Computed values

1. Fr5NbS4Cl2 (space group Amm2): r2SCAN+rVV10 electrons per atom (filled shells, Nb 4d) 3.8, electrons per atom (filled shells, S 3p) 4.9, band centre from the valence band top (filled shells, S 3p) -1.13 eV, electrons per atom (filled shells, Cl 3p) 5.8, band centre from the valence band top (filled shells, Cl 3p) -1.77 eV
2. Zr3Ru4Zn (space group R-3m): r2SCAN nearest neighbours (Zr–Ru) 2.65 Å, nearest neighbours (Ru–Zn) 2.73 Å
3. Pt3Bi2Te2 (space group C2/m): r2SCAN volume 24.3 Å³ per atom
4. KEuPO4 (space group Pnma): r2SCAN mean electron mass 0.49 electron masses